DFT results

MoIr2Al (P4/mmm) (on the lattice of MoNi2Al) was studied in HSE06, where its lowest zone-center optical phonon frequency (negative if imaginary) equals 143.0 cm⁻¹.
PtPdGe4 (P4/mmm, #123) (fixed PtPdSn4 cell) was studied in HSE06, where its calculated band-gap energy equals 0.00 eV.
Within r²SCAN, Ba4P2O (Cmce, #64) (+1% biaxial strain parallel to (001), zero out-of-plane strain) is found to have a lowest zone-center optical phonon frequency (negative if imaginary) of -35.42 cm⁻¹.
HgB2C8N8 (P-3m1, #164) was studied in r²SCAN+D3(BJ)-ATM, where its E_f equals 0.32 eV per atom.
Ni2SnSb (P-6m2, #187) (under biaxial strain of -1.2% in the (0001) plane) was studied in PBEsol+DMFT, where its long-time d-shell moment in the paramagnet (maximum over sites) equals 0.047 Bohr magnetons, its largest instantaneous d-shell magnetic moment equals 0.957 Bohr magnetons and its mass enhancement m*/m equals 1.222.
Within PBEsol+DMFT, Y3Ru2In (P4/mmm, #123) (under biaxial strain of -1% in the (110) plane) is found to have a long-time d-shell moment in the paramagnet (maximum over sites) of 0.067 Bohr magnetons, a largest instantaneous d-shell magnetic moment of 1.454 Bohr magnetons and a mass enhancement m*/m of 1.075.
Ti3Ru (Cmcm) was studied in BEEF-vdW, where its electronic DOS in a window of about ±0.2 eV centered on the Fermi energy equals 1.057 states/eV per atom and its total energy with respect to the Immm structure equals 35.58 meV/atom.
3R graphite (C) (under +1.12% shear between [1-100] and [11-20]) was studied in BEEF-vdW, where its lowest zone-center optical phonon frequency (negative if imaginary) equals 859.7 cm⁻¹.
Within r²SCAN+SOC, Ti5Ag3 (P-4m2, #115) is found to have an electronic DOS in a window of about ±0.2 eV centered on the Fermi energy of 0.977 states/eV per atom, a maximum local spin moment of 1.146 Bohr magnetons and a highest atom-resolved orbital moment mL in absolute value of 0.015 Bohr magnetons.
Within PBEsol, RbLiZnF6 (P312, #149) (ε_[0001] = -1.5%, uniaxial) (remark: without LO-TO splitting) is found to have a highest optical phonon frequency at Γ of 466 cm⁻¹.
SrBrCl (P4/nmm) (1 + 1 superlattice) was studied in PET-MAD-S 1.6 (machine-learned potential), where its direction-averaged lattice contribution to the thermal conductivity at room temperature equals 1.569 W/mK, its κL perpendicular to c at room temperature equals 1.647 W/mK, its κL,c(300 K) equals 1.412 W/mK and its average lattice thermal conductivity of the isotopically pure crystal at room temperature equals 1.572 W/mK.
CaIn2PbIBr5 (P1, #1) was studied in PBEsol, where its average ε∞ equals 4.660 and its long-wavelength refractive index n∞ averaged over polarisation directions equals 2.159.